DFT results

RuAsP in Pmn21, No. 31, S(P) defect, in the growth environment that most promotes this defect; r2SCAN with HSE06 band edges (remark: further charges may be stable); energy of defect formation with the Fermi level at the gap centre 0.17 eV
HgAg2GeS4 in Pc, No. 7, Hg(Ge) defect, in the growth environment that most promotes this defect; r2SCAN with HSE06 band edges; E_f(q = +2, EF = E_VBM) 2.05 eV; E_f(q = +1, EF = E_VBM) 1.72 eV; E_f(q = 0, EF = E_VBM) 1.64 eV; E_f(q = -1, EF = E_VBM) 2.95 eV; E_f(q = -2, EF = E_VBM) 3.47 eV